DFT results

Calculations on an isolated neutral Co–Bi atom pair (lowest-energy state found, with respect to the isolated atoms) with scalar-relativistic r²SCAN (remark: not checked against measurements) yield an interaction energy (0.8 Å apart) of 494.3 eV and an interaction energy (0.9 Å apart) of 306.6 eV.